r2SCAN gives L-Ta3LiO8 a n(Ta 5d) per atom summed over filled states of 2.3, a VBM-referenced center of mass of the occupied Ta 5d partial DOS of -3.53 eV, a n(O 2p) per atom summed over filled states of 4.9 and a VBM-referenced center of mass of the occupied O 2p partial DOS of -2.19 eV.